Computed values

- a-InGaZnO4 (cooling rate 270 K/ps), Ga atom (neighbours O at 1.78, 1.83 and 1.88 Å; H at 2.08 Å; nearest metal In at 2.72 Å; 2.08 Å from the defect) at an O vacancy holding one H (charge 0; as H on metal; the missing O was bonded to 2 In and 1 Ga; nearest metals In at 2.0 Å, In at 2.1 Å, Ga at 2.2 Å, Ga at 3.4 Å and In at 3.5 Å): HSE06 on r2SCAN geometries (remark: a learned potential made the glass; the structure isn't a minimum in HSE06; this form is never the stable one in HSE06) s-like net spin within the atom's PAW radius 0.027 electrons, p-orbital spin population in the atom's PAW sphere 0.046 electrons, d contribution to the atomic spin moment inside the PAW sphere 0.017 electrons
- amorphous Ga2O3 (a-Ga2O3), Ga atom (neighbours O at 1.87, 1.88, 1.93, 1.94 and 2.11 Å; nearest metal Ga at 2.85 Å; 3.89 Å from the defect) at an O vacancy holding one H (charge 0; as H on metal; the missing O was bonded to 3 Ga; nearest metals Ga at 1.6 Å, Ga at 1.8 Å, Ga at 2.3 Å, Ga at 3.3 Å and Ga at 3.7 Å): DFT (r2SCAN) (remark: a learned potential made the glass; this form is never the stable one in HSE06) s-like net spin within the atom's PAW radius 0.003 electrons, p-orbital spin population in the atom's PAW sphere 0.002 electrons, d contribution to the atomic spin moment inside the PAW sphere 0.001 electrons